Calculated properties

- the gas-phase dissociative ionization e⁻ + Zn(MeCp)2 → Zn(MeCp) + MeCp⁺ + 2 e⁻: B2GP-PLYP-D3(BJ)//ωB97X-D3(BJ) (remark: not checked against measurements; a ground state's spin is unsure) thermodynamic threshold energy at 0 K 10.45 eV
- gas-phase dissociative electron attachment e⁻ + AlH2(NEtMe) → AlH2 + NEtMe⁻: r2SCAN-D4//ωB97X-D3(BJ) (remark: not checked against measurements) thermodynamic threshold energy at 0 K 3.23 eV
- electron-impact polar dissociation of MoO gas to O⁻ + Mo⁺: CCSD(T)//ωB97X-D3(BJ) (remark: not checked against measurements; some of this molecule's thresholds have a large triples correction) thermodynamic threshold energy at 0 K 11.02 eV
- gas-phase dissociative electron attachment e⁻ + GeMe2(OMe) → GeMe(OMe)⁻ + CH3: r2SCAN-D4//ωB97X-D3(BJ) (remark: not checked against measurements) thermodynamic threshold energy at 0 K 1.00 eV
- gas-phase dissociative ionization e⁻ + SbH2(NEtMe) → SbH(NEtMe)⁺ + H + 2 e⁻: B2GP-PLYP-D3(BJ)//ωB97X-D3(BJ) (remark: not checked against measurements) thermodynamic threshold energy at 0 K 9.07 eV
- gas-phase dissociative ionization e⁻ + Ir(C5Me5)(C2H4) → Ir(C2H4)⁺ + C5Me5 + 2 e⁻: B2GP-PLYP-D3(BJ)//ωB97X-D3(BJ) (remark: not checked against measurements) thermodynamic threshold energy at 0 K 12.05 eV
- gas-phase electron-impact dissociative ionization PtCl + e⁻ → Cl⁺ + Pt + 2e⁻: CCSD(T)//ωB97X-D3(BJ) (remark: not checked against measurements; a ground state's spin is unsure) thermodynamic threshold energy at 0 K 16.15 eV
- Ni(PH3)⁻ + CO⁺ ion-pair channel of gas-phase Ni(CO)(PH3) under electron impact: PBE0-D3(BJ)//ωB97X-D3(BJ) (remark: not checked against measurements; the double hybrid and the other functionals disagree) thermodynamic threshold energy at 0 K 15.68 eV
- gas-phase dissociative ionization e⁻ + Ti(NEt2)2 → Ti(NEt2) + NEt2⁺ (rearranged) + 2 e⁻: r2SCAN-D4//ωB97X-D3(BJ) (remark: not checked against measurements; a ground state's spin is unsure) thermodynamic threshold energy at 0 K 8.68 eV
- gas-phase OH⁺ formation via e⁻ + ZrCl(OH)3 → ZrCl(OH)2 + OH⁺ + 2e⁻: B2GP-PLYP-D3(BJ)//ωB97X-D3(BJ) (remark: not checked against measurements) thermodynamic threshold energy at 0 K 18.34 eV
- gas-phase ion-pair formation e⁻ + GaMe(OMe)2 → Ga(OMe)2⁺ + CH3⁻ + e⁻: r2SCAN-D4//ωB97X-D3(BJ) (remark: not checked against measurements) thermodynamic threshold energy at 0 K 10.60 eV
- the gas-phase ion-pair formation e⁻ + PBr2 → PBr⁺ + Br⁻ + e⁻: B2GP-PLYP-D3(BJ)//ωB97X-D3(BJ) (remark: not checked against measurements) thermodynamic threshold energy at 0 K 8.33 eV